Simulation summary

We ran DD-PBE0 on the O-site N dopant in amorphous InGaZnO (In/Ga/Zn = 2/3/1) (first shell of the O site before the defect is introduced: Ga at 1.87 Å, In at 2.12 and 2.14 Å) (remark: a learned potential made the glass; not checked against measurements, and a related check on crystals missed; a single hole may be bound too weakly; one site in one model) and found that its transition level below conduction band (+1/0) is 1.10 eV, its transition level below conduction band (0/-1) is 1.18 eV, its transition level above valence band (+1/0) is 2.58 eV and its transition level above valence band (0/-1) is 2.50 eV.
We ran r²SCAN on the N-for-O substitution in amorphous In-Zn oxide with 1 In to every 2 Zn (O site, first shell in the undefected cell: 2 Zn at 1.95, 1.98 Å + 2 In at 2.17, 2.28 Å) (remark: a learned potential made the glass; not checked against measurements, and a related check on crystals missed; a single hole may be bound too weakly; one site in one model) and found that its transition level below conduction band (+1/0) is 0.63 eV and its transition level above valence band (+1/0) is 0.30 eV.
We ran DD-PBE0 on the N-for-O substitution in amorphous Ga-Zn oxide with 1 Ga to every 5 Zn (O site originally coordinated by four Zn atoms at 1.89, 1.94, 1.96 and 2.19 Å) (remark: a learned potential made the glass; not checked against measurements, and a related check on crystals missed; a single hole may be bound too weakly; one site in one model) and found that its transition level below conduction band (+1/0) is 1.32 eV, its transition level below conduction band (0/-1) is 1.35 eV, its transition level above valence band (+1/0) is 2.33 eV and its transition level above valence band (0/-1) is 2.30 eV.
When the O-site N dopant in amorphous InGaZnO (In/Ga/Zn = 2/1/2) (oxygen position formerly bound to one zinc (1.96 Å) and three indium atoms (2.10, 2.18, 2.33 Å)) is calculated with r²SCAN (remark: a learned potential made the glass; not checked against measurements, and a related check on crystals missed; a single hole may be bound too weakly; one site in one model; may include the glass's own relaxation), the transition level below conduction band (0/-1) is 0.22 eV and the transition level above valence band (0/-1) is 1.06 eV.